DFT results

| compound | symmetry | system | method | remark | formation energy [eV/atom] | experiment |
|---|---|---|---|---|---|---|
| Sc5SiTe4 | I4/m | - | r2SCAN | - | -1.26 | - |
| AgPdF4 | P21/c | - | HSE06 | doubtful: it includes the strain energy of another functional's geometry | -1.26 | - |
| Sc3RuCo2Sn3 | P-62m | - | r2SCAN | doubtful: it includes the strain energy of another functional's geometry | -0.48 | - |
| GaIn2BP4 | Pmm2 | - | PBEsol | - | -0.10 | - |
| alpha-strontium metasilicate | C2/c | - | GAM | doubtful: it includes the strain energy of another functional's geometry | -2.79 | formation enthalpy -390.6 kcal/mol |
| Mo3Ta2S10 | Cm | sheet, 1L | rev-vdW-DF2 | doubtful: it includes the strain energy of another functional's geometry | -1.08 | - |
| NiPtFe2 | R-3m | - | MACE-MPA-0 (machine-learned potential) | - | -0.01 | - |
| AgLiTl2Br2Cl2 | Pmm2 | - | BEEF-vdW | - | -1.14 | - |
| ordered HgS0.25Se0.75 | Amm2 | - | PBEsol+D3(BJ) | doubtful: it includes the strain energy of another functional's geometry | -0.13 | - |
| SnCd5ZnO8 | Immm | - | HSE06 | - | -1.22 | - |
| CoNb4Ta4 | I4/mmm | - | HSE06 | - | 0.07 | - |
| ZnBeGe2N4 | Ama2 | - | PBEsol | doubtful: two programs disagree under PBEsol | -0.46 | - |